Zn7O6Cl2 (P-4m2) by r²SCAN+rVV10 → net magnetic moment 0.00 μB per atom
Ta3Si2N6 (P-3m1) by r²SCAN+rVV10 → net magnetic moment 0.00 μB per atom
zirconium tin oxide ZrSnO4 (P2/c) by r²SCAN+rVV10 → net magnetic moment 0.00 μB per atom
intermetallic YRu (Pm-3m) by r²SCAN+rVV10 → net magnetic moment 0.00 μB per atom
Hf2BCl2 (P-3m1) by r²SCAN+rVV10 → net magnetic moment 0.00 μB per atom
intermetallic Ba2PtSn (Amm2) by r2SCAN → net magnetic moment 0.00 μB per atom
NaCuO2 (C2/m) by r2SCAN → net magnetic moment 0.00 μB per atom
barium strontium gold antimonide BaSrAu2Sb2 (P-6m2) by r²SCAN+rVV10 → net magnetic moment 0.00 μB per atom
WSe2 (tungsten diselenide) (C2/m) by rev-vdW-DF2 → net magnetic moment 0.00 μB per atom
intermetallic BaPd3Tl2 (P6mm) by r2SCAN → net magnetic moment 0.00 μB per atom
intermetallic Ca2AuIn (P4/mmm) by r2SCAN → net magnetic moment 0.00 μB per atom
lanthanum nickel arsenide LaNiAs (P-6m2) by r2SCAN → net magnetic moment 0.00 μB per atom